| Formula | Case | Functional | Remark | ΔG(isolated reactants → Si–O cleavage TS4) at 25 °C [kJ/mol] | ΔG<sub>PC</sub> relative to isolated reactants (T = 25 °C) [kJ/mol] |
|---|---|---|---|---|---|
| aqueous cleavage of the Si-O bond of SiF3-OAs(OH)2 (a cluster model of arsenic-doped oxide) by acid hydrolysis with H3O⁺ | extra explicit waters: 3, etchant: 1 M, mechanism: associative | ωB97M-V/SMD//B3LYP-D4 | this method missed its lab check; probably too high, as the hydronium must stay beside the bond | 52.8 | 39.9 |